Calculated properties

SO2Cl2 (sulfuryl chloride) [Fdd2] (P = 4 GPa) was studied in HSE06+BSE, where its EB of the lowest-lying direct exciton equals 2.336 eV, its first bright exciton energy EX equals 5.173 eV and its refractive index at 589 nm including excitonic effects equals 1.849.